DFT results

Crystal	Case	Theory	Remark	Result
Hf0.5Zr0.5O2/SiO2/(001) Si heterostructure	Hf atom (bonded to 5 O at 1.96 to 2.25 Å; 2.1 Å from the defect's centre; 0.8 Å into the amorphous SiO2 from the SiO2/Hf0.5Zr0.5O2 interface nearest the channel's lower face) at an O vacancy (charge +1; spin moment 1 μB; 0.1 Å into the amorphous SiO2 from the SiO2/Hf0.5Zr0.5O2 interface nearest the channel's lower face) in a stack	HSE06	one small model of the interface	intrinsic-atomic-orbital (IAO) charge of Hf (ground state) 1.41 e
PF3 on the Si-terminated (110) surface of Mo5Si3	-	optB88-vdW//rev-vdW-DF2	the same calculation in rev-vdW-DF2 missed its lab check on binding energies	harmonic free energy of adsorption at 10 Pa (200 °C) 0.04 eV; harmonic free energy of adsorption at 10 Pa (300 °C) 0.29 eV; harmonic free energy of adsorption at 10 Pa (400 °C) 0.54 eV